Calculated properties

| compound | space group | case | method | result |
|---|---|---|---|---|
| HfSn₄S₃Se₇ | #156 | - | r2SCAN+D3(BJ) | lattice constant a 3.761 Å; lattice constant c 30.70 Å; density 5.752 g/cm³; mean distance to the nearest neighbour 2.652 Å |
| calcium scandium selenide (Ca₂ScSe₃) | #71 | on the lattice of Ca2LaSe3 | MS-PBEl | calculated band gap 0.0 eV |